{"formula": "polar dissociation of an isolated Si(SH)4 molecule to Si(SH)3⁺ and SH⁻ by electron impact", "xc": "r2SCAN-D4//ωB97X-D3(BJ)", "remark": "not checked against measurements", "0 K thermochemical threshold energy [eV]": 8.07}
{"formula": "gas-phase dissociative electron attachment e⁻ + MoCp(OH) → MoCp + OH⁻", "xc": "ωB97M-V//ωB97X-D3(BJ)", "remark": "not checked against measurements", "0 K thermochemical threshold energy [eV]": 3.64}
{"formula": "dissociative electron capture by PCl yielding P⁻ + Cl in the gas phase", "xc": "ωB97M-V//ωB97X-D3(BJ)", "remark": "not checked against measurements", "0 K thermochemical threshold energy [eV]": 2.65}
{"formula": "gas-phase dissociative ionization e⁻ + MoCp(OMe) → MoCp⁺ + OCH3 + 2 e⁻", "xc": "r2SCAN-D4//ωB97X-D3(BJ)", "remark": "not checked against measurements", "0 K thermochemical threshold energy [eV]": 10.63}
{"formula": "the gas-phase dissociative electron attachment e⁻ + AsEt3 → AsEt2⁻ + C2H5", "xc": "CCSD(T)//ωB97X-D3(BJ)", "remark": "not checked against measurements", "0 K thermochemical threshold energy [eV]": 1.78}
{"formula": "gas-phase electron-impact dissociative ionization Ru(CO)(N2) + e⁻ → CO⁺ + Ru(N2) + 2e⁻", "xc": "CCSD(T)//ωB97X-D3(BJ)", "remark": "not checked against measurements", "0 K thermochemical threshold energy [eV]": 16.27}
{"formula": "dissociative attachment process e + AsOBr3 → O + AsBr3⁻ in the gas phase", "xc": "B2GP-PLYP-D3(BJ)//ωB97X-D3(BJ)", "remark": "not checked against measurements", "0 K thermochemical threshold energy [eV]": 1.03}
{"formula": "the gas-phase dissociative electron attachment e⁻ + MgBr(OH) → Mg(OH)⁻ + Br", "xc": "ωB97M-V//ωB97X-D3(BJ)", "remark": "not checked against measurements", "0 K thermochemical threshold energy [eV]": 2.99}
{"formula": "gas-phase electron-impact dissociative ionization AsClBr + e⁻ → Br⁺ + AsCl + 2e⁻", "xc": "r2SCAN-D4//ωB97X-D3(BJ)", "remark": "not checked against measurements", "0 K thermochemical threshold energy [eV]": 14.55}
{"formula": "gas-phase dissociative electron attachment e⁻ + B(CH2tBu)Cl2 → BCl2 + CH2tBu⁻", "xc": "PBE0-D3(BJ)//ωB97X-D3(BJ)", "remark": "not checked against measurements", "0 K thermochemical threshold energy [eV]": 4.28}
{"formula": "the gas-phase dissociative electron attachment e⁻ + SbH2Et → SbH2⁻ + C2H5", "xc": "CCSD(T)//ωB97X-D3(BJ)", "remark": "not checked against measurements", "0 K thermochemical threshold energy [eV]": 0.91}
{"formula": "gas-phase dissociative attachment (e + ZrCl(OH)2 → OH + ZrCl(OH)⁻)", "xc": "B2GP-PLYP-D3(BJ)//ωB97X-D3(BJ)", "remark": "not checked against measurements", "0 K thermochemical threshold energy [eV]": 4.70}
{"formula": "gas-phase electron-impact dissociative ionization Co(CO)(NO)(PH3) + e⁻ → NO⁺ + Co(CO)(PH3) + 2e⁻", "xc": "CCSD(T)//ωB97X-D3(BJ)", "remark": "not checked against measurements; some of this molecule's thresholds have a large triples correction", "0 K thermochemical threshold energy [eV]": 11.05}
{"formula": "electron-induced ion-pair dissociation of gaseous MnH(CO)3 into CO⁺ and MnH(CO)2⁻", "xc": "ωB97M-V//ωB97X-D3(BJ)", "remark": "not checked against measurements; a ground state's spin is unsure; spin-contaminated", "0 K thermochemical threshold energy [eV]": 13.72}
{"formula": "gas-phase electron-impact dissociative ionization BCl2(NCO) + e⁻ → Cl⁺ + BCl(NCO) + 2e⁻", "xc": "PBE0-D3(BJ)//ωB97X-D3(BJ)", "remark": "not checked against measurements", "0 K thermochemical threshold energy [eV]": 17.97}
{"formula": "gas-phase electron-impact dissociative ionization e + Rh(NH2)(OAc)2 → Rh(OAc)2⁺ + NH2 + 2e", "xc": "PBE0-D3(BJ)//ωB97X-D3(BJ)", "remark": "not checked against measurements; a ground state's spin is unsure", "0 K thermochemical threshold energy [eV]": 10.34}
{"formula": "gas-phase dissociative ionization e⁻ + SnMe2(NMe2) → SnMe(NMe2) + CH3⁺ + 2 e⁻", "xc": "ωB97M-V//ωB97X-D3(BJ)", "remark": "not checked against measurements", "0 K thermochemical threshold energy [eV]": 10.97}
{"formula": "the gas-phase dissociative electron attachment e⁻ + TiCl3(NSi2H6) → TiCl3⁻ + NSi2H6", "xc": "PBE0-D3(BJ)//ωB97X-D3(BJ)", "remark": "not checked against measurements", "0 K thermochemical threshold energy [eV]": 1.63}
{"formula": "gas-phase electron-impact dissociative ionization C2HCl3 + e⁻ → Cl⁺ + CHClCCl + 2e⁻", "case": "parent molecule: trichloroethylene", "xc": "r2SCAN-D4//ωB97X-D3(BJ)", "0 K thermochemical threshold energy [eV]": 16.69}
{"formula": "the gas-phase dissociative electron attachment e⁻ + SnMeI2 → SnI2 + CH3⁻", "xc": "ωB97M-V//ωB97X-D3(BJ)", "remark": "not checked against measurements", "0 K thermochemical threshold energy [eV]": 1.09}
{"formula": "the gas-phase dissociative electron attachment e⁻ + Ir(C5Me5)(C2H4) → Ir(C5Me5)⁻ + C2H4", "xc": "PBE0-D3(BJ)//ωB97X-D3(BJ)", "remark": "not checked against measurements", "0 K thermochemical threshold energy [eV]": 2.23}
{"formula": "gas-phase ion-pair formation e⁻ + C2F5CH=CH2 → CF3CF2CHCH⁺ (rearranged) + H⁻ + e⁻", "case": "parent molecule: 3,3,4,4,4-pentafluoro-1-butene", "xc": "r2SCAN-D4//ωB97X-D3(BJ)", "remark": "not checked against measurements", "0 K thermochemical threshold energy [eV]": 12.33}
{"formula": "dissociative attachment process e + VOCl3 → Cl + VOCl2⁻ in the gas phase", "xc": "ωB97M-V//ωB97X-D3(BJ)", "remark": "not checked against measurements; unsure, as CCSD(T) disagrees", "0 K thermochemical threshold energy [eV]": 0.03}
{"formula": "dissociative attachment process e + TeHF → H + TeF⁻ in the gas phase", "xc": "PBE0-D3(BJ)//ωB97X-D3(BJ)", "remark": "not checked against measurements", "0 K thermochemical threshold energy [eV]": 0.47}